formula	case	functional	remark	result
CH2CHCHCH2O* → CH2CHCHCH2* + O* on Rh(211)	-	rev-vdW-DF2	not checked against measurements	reaction energy (each species adsorbed separately) -0.79 eV
pristine α-MoO3(010)	ligand transfer O* + BBr3 → O-BBr2* + Br*, which hands Br to a top Mo atom (originally bonded to 6 O), in-plane supercell area: 1.29 nm2	rev-vdW-DF2//r2SCAN+rVV10	not checked against measurements; the slab may be too thin	reaction energy (from the separated reactants to the product) 0.02 eV
CH3N(CH)CH3* + O* → CH3N(C)CH3* + OH* step on the (0001) surface of Ru	-	optB88-vdW//rev-vdW-DF2	not checked against measurements	reaction energy (each species adsorbed separately) 0.12 eV
otherwise clean Ge(001)-2×1	reaction SiH2* → SiH* + H* (decomposition of an adsorbed fragment; the group's H moves to a surface Ge atom that is bonded to its site) bridging neighbouring atoms of two dimers in one row (Ge and Sn), 2.56 nm² cell	HSE06-D3(BJ)//r2SCAN+rVV10	not checked against measurements; other bonds change too; the initial surface has a lower form; the surface rearranged as it relaxed	reaction energy 0.54 eV
N(CH3)2* → CH3NCH2* + H* on Ir(111)	-	RPBE//rev-vdW-DF2	not checked against measurements	reaction energy (each species adsorbed separately) -0.46 eV
surface reaction Al(C2H5)I_ads → Al(C2H5)_ads + I_ads on Al3Sc(111), Al/Sc termination	-	RPBE//rev-vdW-DF2	this method puts whole depositions too far uphill	reaction energy (each species adsorbed separately) -0.13 eV
AlN(0001) with 75% of the surface Al atoms bearing NH2 and 25% bearing NH3	reaction N-H* + HfI4 → N-HfI3* + HI, 1.00 nm² periodic slab model	optB88-vdW//r2SCAN+rVV10	not checked against measurements; the adsorbed by-product has given its proton to another atom; the polar slab has an unscreened field	reaction energy (from the separated reactants to the adsorbed products) -1.41 eV; desorption energy of the gaseous product 0.42 eV
bare WC(0001), ending in W	etch step ClF3(g) → Cl (on 3 W) + 3 F (each on 3 W) (ClF3 breaking its Cl-F bond), in-plane supercell area: 0.88 nm2	RPBE//r2SCAN+rVV10	not checked against measurements	reaction energy (from the separated reactants to the product) -10.77 eV
the reaction cyclo[CH2CH2CH2CH2CH]* → cyclo[CH2CH2CH2CHCH]* + H* on Co/Si-terminated CoSi2(110)	-	optB88-vdW//rev-vdW-DF2	not checked against measurements	reaction energy (each species adsorbed separately) -0.13 eV
clean W(110)	reaction Mo(cht)(CO)3 → Mo(cht)(CO)2* + CO* (Mo(cht)(CO)3 = tricarbonyl(cycloheptatriene)molybdenum) at a full inhibitor layer of acetic acid (bound by AcOH → C2H3O2* + ½ H2; 7.4 per nm²), less one molecule per cell,, 1.48 nm² periodic slab model	rev-vdW-DF2//r2SCAN+rVV10	not checked against measurements	reaction energy (from the separated reactants to the adsorbed products) -0.35 eV
the reaction CCN* → C2* + N* on Si-terminated C54-TiSi2(111)	-	optB88-vdW//rev-vdW-DF2	not checked against measurements; the surface itself rearranges	reaction energy (each species adsorbed separately) -0.22 eV
reaction Al(N(CH3)2)(EtCp)* → Al(EtCp)* + N(CH3)2* on Al/Co-terminated CoAl(110)	-	r2SCAN+rVV10//rev-vdW-DF2	this method puts whole depositions too far uphill; the slab's lower magnetic state isn't used	reaction energy (each species adsorbed separately) 0.14 eV